compound  symmetry  case  method  calculated E_gap [eV]  experiment
rutile TiO2  P42/mnm  (001) surface, 7.4 Å film  HSE06  3.08  bulk TiO2 (rutile, P42/mnm): band gap 3.0 eV
LiNbS3  R-3  (11-20) surface, 6.1 Å film  LDA  0.85  -
CsKPt₄Se₆  R3m  -  PBEsol  0.95  -
Ba2NbRuO6  Fm-3m  -  HSE06  0.00  -